Calculated properties

IGZO [R3m], B atom occupying a Ga lattice site, chemically ordered cell, 1E20 defects/cc, each of charge +2, B relaxes away from the substitutional site, carrier scattering of phonons omitted, direction-averaged by HSE06 (partly with r2SCAN force constants) + T-matrix and Boltzmann transport (remark: the same calculation in r2SCAN missed its lab check on dopants that give free carriers; the defect's scattering is probably a little low; the real, disordered material conducts heat much less well) → 300 K lattice thermal conductivity with phonon MFPs boundary-limited to 20 nm 4.41 W m-1 K-1, 300 K lattice thermal conductivity with phonon MFPs boundary-limited to 100 nm 6.85 W m-1 K-1, 300 K lattice thermal conductivity with phonon MFPs boundary-limited to 1000 nm 10.8 W m-1 K-1